Simulation summary

[TASK on r2SCAN geometries] MgZnO2 (Pmc21) with Sb on 6.25% of the Mg sites (1.3×10²¹ cm⁻³), ordered alloy, periodic array of neutral dopants, at the undoped r2SCAN lattice, site symmetry m, no spin-orbit coupling (remark: not checked against measurements; another form is close in energy, and other methods may prefer it): theoretical first moment of the lowest in-gap impurity band above the VBM = 0.11 eV, theoretical low-energy edge of the first impurity band in the forbidden gap, referenced to the valence band edge = 0.07 eV, theoretical maximum energy of the lowest defect band in the gap above the valence band edge = 0.15 eV, occupation of the lowest dopant-induced band in the gap = 100 %, percentage of the lowest impurity band in the gap residing on Sb = 0.0 %, weight on Sb neighbor sites of the lowest-lying impurity band in the gap = 20 %
[LAK on r2SCAN geometries] β-phase Ga₂O₃ (C2/m) at a doping level of 3.2×10²¹ cm⁻³ (P substituting for 8.33% of the Ga atoms), neutral impurity under periodic boundary conditions, site surrounded by 4 O, site-symmetry group m (Cs), cell held at the undoped r2SCAN lattice, without spin-orbit coupling (remark: not checked against measurements; another form is close in energy, and other methods may prefer it): theoretical first moment of the lowest in-gap impurity band above the VBM = 0.07 eV, theoretical low-energy edge of the first impurity band in the forbidden gap, referenced to the valence band edge = 0.01 eV, theoretical maximum energy of the lowest defect band in the gap above the valence band edge = 0.11 eV, occupation of the lowest dopant-induced band in the gap = 100 %, percentage of the lowest impurity band in the gap residing on P = 1 %, weight on P neighbor sites of the lowest-lying impurity band in the gap = 56 %
[HSE06 on r2SCAN geometries] heavily titanium-doped 3C-SiC (F-43m, doping concentration 1.5×10²¹ cm⁻³, 3.12% C-site substitution), periodic doping, neutral charge state, lattice vectors held at pristine r2SCAN values, 3m symmetry at the dopant, SOC off (remark: not checked against measurements): theoretical first moment of the lowest in-gap impurity band above the VBM = 1.14 eV, theoretical low-energy edge of the first impurity band in the forbidden gap, referenced to the valence band edge = 1.08 eV, theoretical maximum energy of the lowest defect band in the gap above the valence band edge = 1.32 eV, occupation of the lowest dopant-induced band in the gap = 100 %, percentage of the lowest impurity band in the gap residing on Ti = 44 %, weight on Ti neighbor sites of the lowest-lying impurity band in the gap = 23 %